Computed values

- a-InGaZnO4 model prepared by cooling at 270 K/ps, In atom (bonded to 6 O; to 5 O without the defect; 3.50 Å from the defect) at an O vacancy holding two H (charge +2; as one H on metal and a hydroxyl; the missing O was bonded to 2 Ga and 1 Zn; nearest metals Ga at 1.8 Å, Zn at 1.9 Å, Ga at 2.4 Å, In at 2.8 Å and Zn at 3.6 Å): DFT (r2SCAN) (remark: not checked against measurements; a learned potential made the glass; includes a lasting rearrangement of the glass; without the cell's charged background, about 0.2 eV higher per unit of positive charge; with the core hole its sign may differ) initial-state In 1s core-level shift (CLS) from the mean In binding energy in the defect-free film -0.04 eV, In 1s BE shift (initial state only, same atom, defective minus pristine) -0.37 eV